Calculated properties

| Crystal | Symmetry | Method | Theoretical Eg (with SOC) [eV] |
|---|---|---|---|
| intermetallic Ba₄Au₃Bi | I4/mmm, tetragonal | r2SCAN | 0.00 |
| Ba₂Pt₆GaSb (barium platinum gallium antimonide) | C2/m, monoclinic | r2SCAN | 0.00 |
| PdPtAuTe4 | Imma | r²SCAN+rVV10 | 0.00 |
| PdIn₆Sb₂ (palladium indium antimonide) | P-62m, hexagonal | HSE06 | 0.00 |
| La₆SnS₄ (lanthanum tin sulfide) | Cmcm, orthorhombic | r²SCAN+rVV10 | 0.00 |
| Sr2Au4In3Bi | P-4m2 | HSE06 | 0.00 |
| ScPtSi₂ (scandium platinum silicide) | Cmcm, orthorhombic | r2SCAN | 0.00 |
| CaBiMn2O6 | Pmn21 | r²SCAN+U | 0.00 |